DFT results

## TiPt2Al4 in #166
WC results
total magnetic moment per atom: 0.1 Bohr magnetons per atom

## Ne (neon) in #229
rVV10 results
remark: doubtful: two programs disagree under rVV10
directionally averaged hole effective mass (harmonic mean): 5.092 m0

## ordered Sn0.5Si0.5O2 in #149, +3% equibiaxial strain in (0001)
HSE results
calculated E_g: 3.8 eV

## C12H32N2S9 in #5
rVV10 results
frequency of the lowest Γ-point optical mode (negative values denote imaginary frequencies): 30.27 1/cm

## In8AlGaAs10 in #8
GGA-PBEsol results
calculated E_g: 0.0 eV

## Mg2ZnAl in #38
PET-OMat-S (machine-learned potential) results
Voigt–Reuss–Hill shear modulus: 19.86 GPa
Young's modulus (Voigt–Reuss–Hill average): 52.45 GPa
ΔE (vs. P63/mmc phase): -65.66 meV per atom
ν (Hill average): 0.321
polycrystalline longitudinal elastic wave velocity v_l: 4.931 km/s
aggregate shear-wave velocity V_S: 2.535 km/s

## PbBi2O6 in #162
GGA-PBEsol results
frequency of the lowest Γ-point optical mode (negative values denote imaginary frequencies): 71.65 1/cm

## Mg3Sn2ZnO6 in #99
r²SCAN+D3(BJ) results
volume: 16 Å³ per atom